Computed values

Q: What does MACE-MPA-0 (machine-learned potential) give for Zr8N2O3 (C2/m)?
A: The bulk elastic modulus is 180 GPa.

Q: What does r2SCAN give for ordered MgGeP0.5Sb1.5 (C2)?
A: The bulk elastic modulus is 50 GPa.

Q: What does PET-OMat-S (machine-learned potential) give for Ca2LaAg2Ge2 (R-3m)?
A: The bulk elastic modulus is 42 GPa.

Task: estimate the MACE-MPA-0 (machine-learned potential) result for LaY2Fe2Ni7 (C2).
Answer: bulk elastic modulus 113 GPa

Q: What does MACE-MPA-0 (machine-learned potential) give for CaCu3SiGe3O12 (R-3)?
A: The bulk elastic modulus is 200 GPa.

Task: estimate the r2SCAN result for BaSrMgS2I2 (I4mm).
Answer: bulk elastic modulus 35 GPa

Q: What does r2SCAN give for Sr2CaAs2O8 (R-3m)?
A: The bulk elastic modulus is 97 GPa.

Q: What does LDA give for Sr2PbSnO (P4/mmm)?
A: The bulk elastic modulus is 58 GPa.